Simulation summary

Cu3YAl2O6 [C2/m] / MACE-MPA-0 (machine-learned potential) / Debye temperature derived from elastic moduli 505.5 K